First-principles data

At the r2SCAN+rVV10 level, rock-salt lead polonide shows a heat of formation of -0.3 eV/atom.

At the r²SCAN level, spinel CdSc2Se4 shows a mass per unit volume of 4.80 g/cm^3, a formation energy ΔEcp relative to the most competing phases of -4 meV/atom and a cohesive energy per atom of 4.38 eV/atom.